Calculated properties

At the RPBE on rescaled r²SCAN geometries level, F_{i} in Nb in Im-3m (most stable position, F coordination: 6 Nb, F source: F2(g)) (remark: not checked against measurements) shows a solution energy (without zero-point energy) of -1.40 eV and a solution energy (with zero-point energy from r2SCAN) of -1.37 eV.

According to HSE06 on r²SCAN geometries, an extra Mo atom in amorphous Y2O3 (charge +3, Fermi level at mid-gap, mean over cells' lowest sites) (remark: not checked against measurements; a learned potential made the glass; the glass settled further in some cells) has a solution energy (against a free Mo atom) of -5.24 eV.

At the r²SCAN+rVV10 on r²SCAN geometries level, an extra Nb atom in hydrogenated amorphous silicon carbonitride (SiCN:H) with 39% H (charge +2, Fermi level at mid-gap, mean over cells' lowest sites) (remark: not checked against measurements; the glass is a bond-switching model; the glass settled further in some cells) shows a solution energy (against bulk Nb) of 3.85 eV and a solution energy (against a free Nb atom) of -2.91 eV.

According to PBEsol on r²SCAN geometries, interstitial Os in Mo2N in I41/amd (remark: not checked against measurements; the host's order may not be its lowest; the perfect host can distort, which makes this less sure; a lower, disordered structure isn't counted) has a solution energy (against bulk Os) of 6.50 eV.

According to RPBE on r²SCAN geometries, Cr_{V} in vanadium nitride VN in P-6m2 (remark: not checked against measurements) has a solution energy (against bulk Cr and bulk V) of 1.03 eV.

At the r²SCAN level, Pd on Al's site in Ni2Al3 in P-3m1 (the lowest of the inequivalent sites, rich limits set by the pure elements or spontaneous vacancies, ignoring other compounds) (remark: not checked against measurements) shows a solution energy (Ni-rich, Pd from bulk Pd) of -0.04 eV and a solution energy (Al-rich, Pd from bulk Pd) of 1.03 eV.

According to r²SCAN+rVV10 on rescaled r²SCAN geometries, C_{i} in palladium silicide Pd2Si in P-62m (minimum-energy position, 2 Si and 3 Pd around C, diamond as the C reservoir) (remark: not checked against measurements) has a solution energy (without zero-point energy) of 2.52 eV.

At the r²SCAN+rVV10 on rescaled r²SCAN geometries level, He trapped at a vacancy of Si in Ni2Si in Pnma (He next to 10 Ni, including the vacancy's formation, He taken from He gas, removed Si referred to the pure element) (remark: not checked against measurements) shows a solution energy (without zero-point energy) of 4.28 eV and a solution energy (with zero-point energy from r2SCAN) of 4.36 eV.

According to optB86b-vdW on r²SCAN geometries, Au on Si's site in RhSi in Pnma (remark: not checked against measurements) has a solution energy (against bulk Au and bulk Si) of 3.15 eV.

According to RPBE on r²SCAN geometries, Sc_{W} in tungsten nitride WN in Pm-3m (remark: not checked against measurements) has a solution energy (against bulk Sc and bulk W) of -0.65 eV.

At the PBEsol on r²SCAN geometries level, Os_{Al} in Al in Fm-3m (remark: not checked against measurements) shows a solution energy (against bulk Os) of -1.01 eV.

According to r²SCAN, interstitial B in Ta2C in P-3m1 (most stable site, B next to 6 Ta and 2 C, B taken from α-rhombohedral B) (remark: not checked against measurements) has a solution energy (without zero-point energy) of 0.29 eV.

According to RPBE on r²SCAN geometries, a vanadium interstitial in niobium carbide NbC in Fm-3m (remark: not checked against measurements; the ideal crystal is unstable in this method) has a solution energy (against bulk V) of 6.19 eV.

According to optB86b-vdW on r²SCAN geometries, In_{C} in molybdenum carbide Mo2C in Pbcn (Δμi ≤ 0 and vacancy E_f ≥ 0 as the only bounds on the rich limits, no limits from other compounds) (remark: not checked against measurements) has a solution energy (Mo-rich, In from bulk In) of 7.11 eV and a solution energy (C-rich, In from bulk In) of 7.67 eV.

At the RPBE on r²SCAN geometries level, Rh_{Zr} in zirconium nitride ZrN in Fm-3m (Δμi ≤ 0 and vacancy E_f ≥ 0 as the only bounds on the rich limits, no limits from other compounds) (remark: not checked against measurements) shows a solution energy (Zr-rich, Rh from bulk Rh) of 3.67 eV and a solution energy (N-rich, Rh from bulk Rh) of 1.70 eV.

According to optB86b-vdW on r²SCAN geometries, Ge_{Hf} in hafnium nitride HfN in Fm-3m (remark: not checked against measurements) has a solution energy (against bulk Ge and bulk Hf) of 5.09 eV.

According to r²SCAN on r²SCAN+rVV10 geometries, one H2O molecule in amorphous-phase GeO2 (lowest-energy interstitial site of one cell, centre 2.5 Å from the nearest pristine host atom, shortest contact with the host H···O 2.04 Å) (remark: not checked against measurements; a learned potential made the glass) has a solution energy (from the free gas, negative if bound) of -1.16 eV.

According to optB86b-vdW on r²SCAN geometries, Ag_{Si} in titanium silicide TiSi2 in Cmcm (lowest-energy inequivalent site, rich limits bounded by the elemental phases or spontaneous vacancy formation, competing compounds not considered) (remark: not checked against measurements) has a solution energy (Ti-rich, Ag from bulk Ag) of -0.06 eV and a solution energy (Si-rich, Ag from bulk Ag) of 0.79 eV.

At the PBE0-D3(BJ) on r²SCAN+rVV10 geometries level, one NH3 molecule in SiN:H (Si-rich, amorphous, H content 13 at.%, model Si52N56H16) (lowest-energy interstitial site of one cell, centre 1.14 Å from the nearest pristine host atom, shortest contact with the host H···N 1.72 Å) (remark: not checked against measurements; the glass is a bond-switching model; bonds of the glass change; for the intact gas, which may also react with the glass) shows a solution energy (from the free gas, negative if bound) of 1.77 eV.

According to PBEsol on r²SCAN geometries, Fe_{Nb} in niobium boride NbB2 in P6/mmm (remark: not checked against measurements) has a solution energy (against bulk Fe and bulk Nb) of 2.25 eV.

At the PBEsol on r²SCAN geometries level, an extra Co atom in hydrogenated amorphous silicon carbonitride (SiCN:H) with 21% H (charge +3, Fermi level at mid-gap, mean over cells' lowest sites) (remark: not checked against measurements; the glass is a bond-switching model; the guest binds to a flaw of the glass in some cells; the glass settled further in some cells; this method may prefer other sites) shows a solution energy (against bulk Co) of 4.52 eV and a solution energy (against a free Co atom) of -1.30 eV.

At the PBEsol on r²SCAN geometries level, Co on Ni's site in NiSi2 in Fm-3m (rich limits set by the pure elements or spontaneous vacancies, ignoring other compounds) (remark: not checked against measurements) shows a solution energy (Ni-rich, Co from bulk Co) of -0.72 eV and a solution energy (Si-rich, Co from bulk Co) of -2.08 eV.

According to r²SCAN+rVV10, one H2 molecule in amorphous-phase LaAlO3 (lowest-energy interstitial site of one cell, centre 2.38 Å from the nearest pristine host atom, shortest contact with the host H···O 2.18 Å) (remark: not checked against measurements; a learned potential made the glass; a lower site may be missing) has a solution energy (from the free gas, negative if bound) of 0.06 eV and a zero-point correction to the solution energy of 0.17 eV.

At the optB86b-vdW on r²SCAN geometries level, Cd_{i} in iridium silicide IrSi in Pnma (remark: not checked against measurements; it pushes an atom of Ir off its site) shows a solution energy (against bulk Cd) of 3.22 eV.